Computed values

InGaAs (In content 68.75%)/AlAsSb (Sb content 75%) heterojunction grown on In0.625Al0.375As(001) by HSE06 with spin–orbit coupling -> electron barrier from the first layer into the second 1.05 eV, hole barrier from the first layer into the second -0.182 eV, computed first layer's gap 0.464 eV, computed second layer's gap 1.33 eV
InGaN (In content 25%)/AlGaN (Al content 93.75%) heterojunction grown on GaN(0001) by HSE06 with spin–orbit coupling -> electron barrier from the first layer into the second 1.89 eV, computed first layer's gap 2.30 eV, computed second layer's gap 4.93 eV